Computed values

Calculations on Pb$_{3}$Ca$_{2}$O$_{8}$ (space group C2/m) (at 15 GPa) with GGA-PBEsol yield a lowest q = 0 optical phonon frequency ν$_{opt}$ (minus sign if imaginary) of 62.85 1/cm, an ε$_{∞}$ (isotropic average) of 4.561 and a directionally averaged long-wavelength refractive index of 2.136. With GFN1-xTB (tight binding), we obtain for PbGe7 (space group P-4m2) a lowest q = 0 optical phonon frequency ν$_{opt}$ (minus sign if imaginary) of 28.93 1/cm.